{"formula": "HgCu4", "sg": "No. 87", "case": "ε_[110] = -2%, uniaxial", "xc": "optB88-vdW", "density of states within about 0.2 eV of the Fermi level [states/eV per atom]": 0.273}
{"formula": "AlB3N4", "sg": "No. 115", "case": "ε_[110] = +3%, uniaxial", "xc": "vdW-DF3-opt1", "energy relative to the unstrained cell [meV/atom]": 9.097, "uniaxial stress, positive in tension [GPa]": 14.37}
{"formula": "InAlPSb", "sg": "No. 17", "xc": "MACE-MPA-0 (machine-learned potential)", "volume [Å³/atom]": 27.7}
{"formula": "CsRbP2F8", "sg": "C2", "xc": "DFT-PBEsol", "lowest optical phonon at the zone centre (negative if imaginary) [cm⁻¹]": 35.46, "mean electronic relative permittivity": 2.104, "long-wavelength refractive index (mean over directions)": 1.450}
{"formula": "AlGa2", "sg": "No. 227", "xc": "DFT-PBEsol", "remark": "without LO-TO splitting", "highest zone-center phonon frequency [cm-1]": 275}
{"formula": "GeSiO4", "sg": "No. 65", "case": "-1% (001) biaxial strain", "xc": "DFT-r2SCAN", "longest distance from Ge to its first shell of neighbours [Å]": 1.894, "strain normal to the (001) plane [%]": 0.582}
{"formula": "Mo3Rh5", "sg": "No. 38", "xc": "r2SCAN+SOC", "formation energy [eV/atom]": -0.22}
{"formula": "CaAg2SiS4", "sg": "No. 121", "xc": "DFT-PBEsol", "remark": "without LO-TO splitting", "highest zone-center phonon frequency [cm-1]": 502}